the gas-phase dissociative electron attachment e⁻ + AlEt → Al⁻ + C2H5
functional: B2GP-PLYP-D3(BJ)//ωB97X-D3(BJ)
remark: not checked against measurements
thermochemical threshold at 0 K: 2.40 eV

gaseous trihydrido(trimethylamine)aluminium (AlH3(NMe3)), N atom (bonded to 3 C and Al), one molecule in free space
functional: r2SCAN+rVV10
internuclear distance of the nitrogen-carbon bond: 1.48 Å
internuclear distance of the nitrogen-aluminum bond: 2.04 Å

the Ru adatom on hcp Ru(10-12), ideal cut, lowest-energy termination
functional: PBEsol
remark: not checked against measurements
ΔE_f (bulk reference): 0.41 eV

bare W(110), reaction [C6H5N]H* + Mo(NtBu)2(NMe2)2 → [C6H5N]Mo(NtBu)2(NMe2)* + HNMe2 (Mo(NtBu)2(NMe2)2 = bis(tert-butylimido)bis(dimethylamido)molybdenum) at a full inhibitor layer of aniline (bound by aniline → C6H6N* + ½ H2; 2.0 per nm²), 1.48 nm² cell
functional: optB88-vdW//r2SCAN+rVV10
remark: not checked against measurements; from a constrained structure, not a true saddle
transition-state energy referenced to the reactants at infinite separation: -0.82 eV
ΔE‡ (from the adsorbed state): 0.45 eV

fragmentation Ta(NH)F(a) → TaF(a) + NH(a) on (10-11)-oriented ε-TaN with nitrogen termination
functional: RPBE//rev-vdW-DF2
remark: this method puts whole depositions too far uphill
ΔE_r (each adsorbed species calculated separately): 0.30 eV

gas-phase reaction Zn(OtBu)2 + HF → ZnF(OtBu) + tBuOH
functional: ωB97M(2)//PBE0-D3(BJ)
remark: not checked against measurements
reaction enthalpy change, ΔH_rxn (298 K): -25.4 kJ/mol

β-Si3N4(0001) surface with 6.0 NH2 and 6.0 NH groups per nm², surface N atom (bonded to 2 H and 2 Si; donating 2 H bonds to N; 1.4 Å below the adsorbate-free surface's top heavy atom) beside the adsorbed product of the step N-H* + MoCl5 → N-MoCl4* + HCl, adsorbed at a surface density of 0.67 × 10¹⁴ per cm²
functional: r2SCAN ΔSCF on r2SCAN+rVV10 geometries
remark: its lab check passed, but had no case like this; the product may have lower forms
N 1s binding energy (referenced to the vacuum level of the adsorbate-free surface, calibrated to one measured line): 403.11 eV
N 1s CLS relative to the substrate component: 2.69 eV
initial-state term of ΔE_B(N 1s) relative to the substrate line: 2.19 eV
final-state contribution to the N 1s core-level shift relative to the substrate peak: 0.50 eV

alpha-Al2O3 in R-3c, Cl on O's site next to N on O's site, charge +2, atom: Al with 3 O at 1.73 to 1.77 Å, 1 N at 2.11 Å and 1 Cl at 2.14 Å, 2.1 Å from the defect
functional: r2SCAN ΔSCF
remark: such values missed their lab check, which had only other elements
Al 2p binding energy shift with respect to the pristine bulk: 1.06 eV
initial-state contribution to the Al 2p core-level shift relative to the perfect crystal: 1.17 eV
core-hole screening component of the aluminum 2p XPS chemical shift vs. the defect-free crystal: -0.11 eV

amorphous In-Ga-Zn oxide (In:Ga:Zn = 2:1:2), In atom (bonded to 6 O; 3.34 Å from the defect) at an O vacancy holding one H (charge -1; as H on metal; the missing O was bonded to 3 In and 1 Ga; nearest metals Ga at 1.6 Å, In at 2.2 Å, In at 2.4 Å, In at 2.5 Å and Ga at 3.4 Å)
functional: HSE06 on r2SCAN geometries
remark: such values missed their lab check, which had only other elements; a learned potential made the glass; the structure isn't a minimum in HSE06; it may ionize in a larger cell; metals trap two of the electrons, and in HSE06 such forms are almost never as stable as charge +1
¹¹⁵In NMR quadrupolar coupling parameter C_Q: -67 MHz

zinc-blende GeSi, phosphorus replacing silicon (P(Si)), ordered model, q = +1, without phonon-carrier scattering
functional: HSE06 (partly with r2SCAN force constants) + T-matrix and Boltzmann transport
remark: the same calculation in r2SCAN missed its lab check on dopants that give free carriers; the real, disordered material conducts heat much less well
300 K lattice thermal conductivity at a defect density of 1E17 cm-3: 133 W/mK
300 K lattice thermal conductivity at a defect density of 1E18 cm-3: 133 W/mK
lattice thermal conductivity κ_l (300 K, 1e19 defects/cm³): 131 W/mK
phononic thermal conductivity at room temperature with 1 × 10²⁰ defects per cubic centimeter: 121 W/mK
300 K lattice thermal conductivity at a defect density of 1E21 cm-3: 79.8 W/mK

gas-phase dissociation Sn(vinyl)3⁻ → Sn(vinyl)2⁻ + C2H3
functional: ωB97M-V//ωB97X-D3(BJ)
remark: not checked against measurements
0 K dissociation energy: 2.81 eV

amorphous In-Ga-Zn oxide (In:Ga:Zn = 5:1:6), O atom (neighbours Ga at 1.88 Å (which has 4 O), Zn at 2.02 Å (4 O), In at 2.15 Å (6 O), Zn at 2.19 Å (5 O)), defect-free, quenched sample 2, 1 eV broadening, energy scale calibrated to ZnO's measured peak
functional: LAK with a full core hole on r2SCAN geometries
remark: not checked against measurements; a learned potential made the glass
O K-edge XANES peak height (absolute cross section, peak 1 of 2): 1.13 Mb
O K-edge XAS peak cross-section (peak 2 of 2): 0.86 Mb